With HSE06, we obtain for a vacancy on the O sublattice (VO) in Ga$_{2}$Al$_{2}$As$_{2}$O$_{9}$ (Pbam) (site 2c at 0 0.5 0) a transition level above valence band (+2/0) of 2.27 eV, a transition level below conduction band (+2/0) of 2.73 eV, a transition level above valence band (0/-1) of 4.52 eV, a transition level below conduction band (0/-1) of 0.48 eV, a transition level above valence band (-1/-2) of 4.57 eV and a transition level below conduction band (-1/-2) of 0.42 eV.
Calculations on La on Hg's site in HgCd2O3 (R-3m) with r2SCAN with HSE06 band edges (remark: further charges may be stable) yield a transition level above valence band (+1/0) of 1.30 eV and a transition level below conduction band (+1/0) of 0.02 eV.